Q: What does BEEF-vdW give for TiRu2NiAlSi (I4mm) (remark: doubtful: it includes the strain energy of another functional's geometry)?
A: The enthalpy of mixing ΔH_mix from the P4mm end members TiRu2NiAl2 and TiRu2NiSi2 is -24.59 meV per atom.